Simulation summary

| crystal | system | method | remark | result |
|---|---|---|---|---|
| H-saturated Si(100)-2×1 (two H per dimer, one on each Si) | band of the rock of CH3 bonded to C (mixed with the rock of CH2 bonded to C and N; the highest in wavenumber of 4 such; one mode per cell) at the reacting site after the step Si-H* + Hf(NEtMe)4 → Si-Hf(NEtMe)3* + HNEtMe, 1.2 nm² per periodic cell | r²SCAN+rVV10 | the product may have lower forms | harmonic wavenumber 1227 cm-1 |
| α-cristobalite SiO<sub>2</sub>(101) surface with 4.9 single silanol groups per nm² | band of the O-H stretch of OH bonded to Si (2 modes per cell) at the reacting site before the step O-H* + Si(nPr)Cl3 → O-SiCl3* + C3H8, 1.6 nm² per periodic cell | PBEsol | such values missed their lab check in r2SCAN+rVV10 | harmonic wavenumber (intensity-weighted mean) 3588 cm-1 |